Simulation summary

## orthorhombic Ni₆Pd₂Sn₃Sb [No. 25]
DFT-PBEsol results
near-Fermi-level density of states (DOS, window half-width ≈ 0.4 eV): 0.650 states/eV per atom
polycrystalline shear modulus in the Voigt-Reuss-Hill approximation: 46.20 GPa
VRH Young's modulus: 125.3 GPa
ω_max(Γ) of the simulation cell: 286.8 cm-1
VRH Poisson's ratio: 0.356
longitudinal acoustic velocity (polycrystalline average): 4.763 km/s

## orthorhombic ZrTa₃C₄ [No. 47], neutral vacant Ta site (site 1 of 2), cell size N_atoms = 32
r²SCAN+SOC results
remark: doubtful
near-Fermi-level density of states (DOS, window half-width ≈ 0.4 eV): 0.243 states/eV per atom

## Ni7Sn [Fm-3m], neutral N interstitial, 32-atom cell
DFT (LDA) results
near-Fermi-level density of states (DOS, window half-width ≈ 0.4 eV): 1.382 states/eV per atom
spin polarisation of the electronic states near the Fermi level: -19.40 %
total magnetic moment per cell: 5.439 Bohr magnetons
highest spin moment of any atom: 0.449 Bohr magnetons

## tetragonal Ta₂FeB₂ [No. 127], neutral vacant B site, cell size N_atoms = 30
HSE12s results
near-Fermi-level density of states (DOS, window half-width ≈ 0.4 eV): 0.240 states/eV per atom
spin polarisation of the electronic states near the Fermi level: -0.75 %
total magnetic moment per cell: 14.09 Bohr magnetons
highest spin moment of any atom: 3.147 Bohr magnetons

## delta-WN [P-6m2], Se substituting for N, 1 in 18
hybrid DFT (HSE06) results
remark: doubtful: the cells may differ in a second way, such as a distortion that only some of them made, so their differences needn't come from the stated change
near-Fermi-level density of states (DOS, window half-width ≈ 0.4 eV): 0.346 states/eV per atom

## IrO2 [Pa-3], F substituting for O, 6.25% F
DFT-PBEsol results
near-Fermi-level density of states (DOS, window half-width ≈ 0.4 eV): 0.593 states/eV per atom

## delta-Al3Ni2 [P-3m1], Pb substituting for Ni, 1 in 12
HSE12s results
near-Fermi-level density of states (DOS, window half-width ≈ 0.4 eV): 0.174 states/eV per atom

## CaPtPdGa2 [I-4m2], Sn substituting for Ga, 1 in 10
WC results
near-Fermi-level density of states (DOS, window half-width ≈ 0.4 eV): 0.499 states/eV per atom

## La2IrPd [Fm-3m], Ni substituting for Ir, 1 in 8
HISS results
near-Fermi-level density of states (DOS, window half-width ≈ 0.4 eV): 0.484 states/eV per atom

## trigonal Zr₂Pd₄ZnAl [No. 164], neutral vacant Zn site, cell size N_atoms = 72
r²SCAN+D3(BJ) results
near-Fermi-level density of states (DOS, window half-width ≈ 0.4 eV): 0.531 states/eV per atom

## PtMn [P4/mmm], Si substituting for Mn, 1 in 16
hybrid DFT (HSE06) results
remark: not the ground state
near-Fermi-level density of states (DOS, window half-width ≈ 0.4 eV): 0.209 states/eV per atom
spin polarisation of the electronic states near the Fermi level: -4.21 %
total magnetic moment per cell: 68.8 Bohr magnetons
highest spin moment of any atom: 4.315 Bohr magnetons

## monoclinic Sc₃Cu₄Ge₄ [No. 12], Zr replacing Sc (6-fold site), 1 in every 9 substituted
AM05 results
near-Fermi-level density of states (DOS, window half-width ≈ 0.4 eV): 0.260 states/eV per atom